## OH/H-terminated Si(100)-(2×1) (one of each per dimer, all OH on the same side of the dimer row), reaction O-H* + O-Zr(C5H5)(NMe2)2* → (O)2Zr(C5H5)(NMe2)* + HNMe2 (later ligand exchange; following O-H* + ZrCp(NMe2)3 → O-Zr(C5H5)(NMe2)2* + HNMe2; the grafted Zr is bonded to one O of the surface), 1.18 nm² cell
r²SCAN+rVV10 results
remark: may be largely strain
zero-point correction to the reaction energy to the separated products: 0.01 eV

## SiO2(101) (α-cristobalite, 4.9 single silanols/nm²), reaction O-Si(OEt)3* + O → O-Si(OEt)2(OCHMe)* + OH (hydrogen abstraction by a radical; following O-H* + Si(OEt)4 → O-Si(OEt)3* + EtOH; the grafted Si is bonded to one O of the surface), 1.63 nm² cell
r²SCAN+rVV10 results
ΔZPVE from isolated reactants to isolated products: -0.17 eV